## calcite LuBO$_{3}$ (R-3c)
DFT (r2SCAN) results
density: 6.84 g/cm³
energy above competing phases: 8 meV/atom
cohesive energy: 7.09 eV/atom
observed: LuBO3 (phase not stated): density = 6.9 g/cm³

## (102) tetragonal CdSiN$_{2}$ surface (I-42d)
DFT (r2SCAN) results
surface energy: 2.0 J/m²

## orthorhombic BiTaO$_{4}$, temperature: 600, bands: hse06, carriers: electrons, doping: 19
r²SCAN's bands fitted to HSE06's (with spin-orbit coupling) results
band gap of the bands used, in HSE06 with spin-orbit coupling: 4.25 eV

## tetragonal LaAgAl$_{6}$ (P4/mmm)
DFT (r2SCAN) results
depth of absorption at 30.4 nm by TDDFT: 56.2 nm
depth of absorption at 58.4 nm by TDDFT: 28.5 nm
reflectance at 30.4 nm by TDDFT: 0.27 %
reflectance at 58.4 nm by TDDFT: 1.6 %

## ScAlB3 (Cmcm)
DFT (r2SCAN) results
formation energy: -0.6 eV per atom

## (114) tetragonal TcZnSn$_{4}$ surface (I4/mcm)
DFT (r2SCAN) results
work function: 4.3 eV

## orthorhombic Sc$_{7}$Au$_{2}$Te$_{2}$ (Imm2)
DFT (r2SCAN) results
formation energy: -0.9 eV per atom

## chalcopyrite ZnSnP2 (I-42d)
r²SCAN with independent particles and HSE06's gap, where absorption reaches 1 per μm results
photon energy at which absorption reaches 1 per μm: 1.78 eV

## monoclinic (C$_{5}$H$_{6}$N$_{5}$)$_{2}$Cl$_{2}$·H$_{2}$O (P2/c)
a fit to the RPA's screening (on r²SCAN's bands) results
inverse range of the screening: 1.29 Å⁻¹

## rhombohedral MgInGaO$_{4}$ (R3m)
DFT (r2SCAN) results
magnetic moment: 0.0 μB per atom

## CuBS2 (I-42d)
an independent-particle absorption spectrum (r²SCAN+rVV10, shifted to HSE06's gap) results
calculated height of the onset of absorption above the band gap: 0.60 eV
birefringence at 589 nm: 0.039
refractive index at 589 nm: 2.83

## tetragonal ScAg$_{2}$In$_{4}$ (I4/mmm)
DFT (r2SCAN) results
volume: 22 Å³ per atom

## monoclinic HgGa$_{4}$As$_{4}$S (Cm)
hybrid DFT (HSE06) results
formation energy: -0.4 eV per atom

## monoclinic Pr$_{2}$C$_{2}$H (C2/m)
DFT (r2SCAN) results
density: 5.84 g/cm³
energy above competing phases: 11 meV/atom
states at Fermi level: 0.40 per eV per atom

## alpha-Ta5Si3 (I4/mcm)
Eliashberg theory (on r²SCAN's linear response, with PBEsol's spin-orbit correction) results
Sommerfeld coefficient γ in r2SCAN, with any correction for spin-orbit coupling: 8.10 mJ/(mol K²)
superconducting temperature by anisotropic Eliashberg theory in r2SCAN, with any correction for spin-orbit coupling: 0.0 K
electron-phonon coupling λ: 0.34
superconducting temperature by isotropic Eliashberg theory: 0.0 K
product of λ and the phonons' mean square energy in r2SCAN, with any correction for spin-orbit coupling: 151 meV²
logarithmic mean energy of the phonons that couple in r2SCAN, with any correction for spin-orbit coupling: 16.8 meV

## (101) orthorhombic Mg$_{2}$Pd$_{6}$P surface (Immm)
DFT (r2SCAN) results
work function: 4.8 eV